| formula | space group | method | static k value | lab value |
|---|---|---|---|---|
| GaGeO3 | P-31m | r²SCAN | 9.2 | - |
| CuMg2V2O8 | P21/c, monoclinic | r2SCAN+U, with HSE06's ε∞ | 9.1 | - |
| ordered Ba1.5Sr0.5MgTeO6 | R3m, rhombohedral | r²SCAN | 15.4 | - |
| BaLa4Ti4O15 | P3c1 | HSE | 74.4 | BaLa4Ti4O15 (phase not stated): static permittivity = 44.4 (ceramic, at microwave frequency) |